Computed values

Q: What does harmonic transition-state theory on optB88-vdW//rev-vdW-DF2 give for the reaction CH3C(CH2)CHC(CH2)(CH3)O* → CH3C(CH)CH2* + CH3C(CH2)O* on Ru(10-15) (remark: the same calculation in rev-vdW-DF2 missed its lab check on barriers)?
A: The log10(k1/s⁻¹), forward step, T = 200 °C is 5.4, the log10(k1/s⁻¹), forward step, T = 300 °C is 6.8, the log10(k1/s⁻¹), forward step, T = 400 °C is 7.7 and the log10 kb (s⁻¹ per site, unit coverages) at 300 °C is -1.0.